Computed values

Cl_O in a-InGaZnO4, O site, original bond lengths 1.96 Å (Zn), 2.03 Å (In), 2.08 Å (In)
functional: HSE
remark: a learned potential made the glass; not checked against measurements; one site in one model; the ion has left its site, so it's more like an interstitial near a neutral vacancy
(-/+) defect level below the bottom of the conduction band: -0.05 eV